DFT results

Within HSE, In2SnTe (I-42d) is found to have a calculated VBM–CBM gap of 0.2 eV. molybdenum phosphide (Cmcm) was studied in PET-MAD-S 1.6 (machine-learned potential), where its lowest zone-center optical phonon frequency (negative if imaginary) equals 75.02 cm^-1. Ba2CN2Br2 (C2/m) (under biaxial strain of -0.5% in the (001) plane) was studied in HSE, where its calculated smallest direct gap equals 5.201 eV. Within r²SCAN, Pb2Fe2OS2F2 (I4/mmm) (using the Ba2Fe2OS2F2 cell parameters) (remark: doubtful: the run may have ended in a false, metastable or unconverged electronic or spin state) is found to have a density of states N(E) averaged over approximately E_F ± 0.2 eV of 0.246 states/eV per atom and a degree of spin polarisation around E_F of -100 %. Within r2SCAN+rVV10, In2GeSb2Te7 (P-3m1) is found to have a formation energy from the elements of -0.2 eV/atom. Within HISS, CaAuZn2Sn (I4mm) is found to have a density of states N(E) averaged over approximately E_F ± 0.2 eV of 0.340 states/eV per atom. Within GGA-PBEsol, Rb2TeO2F4 (C2/m) is found to have an average high-frequency dielectric constant of 2.440 and a n_∞ (orientational average) of 1.562. Ge3SeTe2 (P3m1) was studied in GLLB-SC, where its calculated smallest direct gap equals 1.048 eV.